Calculated properties

CsBiCl6 (space group No. 15) by PBE → total magnetic moment per atom 0.0 Bohr magnetons per atom
Li5NSe (space group No. 187) by r2SCAN+rVV10 → total magnetic moment per atom 0.0 Bohr magnetons per atom
Ca4CuBN4 (space group No. 123) by PBE → total magnetic moment per atom 0.0 Bohr magnetons per atom
LaNiZn2 (space group No. 63) by PBE → total magnetic moment per atom 0.0 Bohr magnetons per atom
Li5Fe2N4 (space group No. 23) by r2SCAN+rVV10 → total magnetic moment per atom 0.0 Bohr magnetons per atom
Li3Co2RuO6 (space group No. 12) by r2SCAN → total magnetic moment per atom 0.0 Bohr magnetons per atom
SrCaSe2 (space group No. 141) by HSE06 → total magnetic moment per atom 0.0 Bohr magnetons per atom
lithium aluminum tetrafluoride (LiAlF4) (space group No. 15) by HSE06 → total magnetic moment per atom 0.0 Bohr magnetons per atom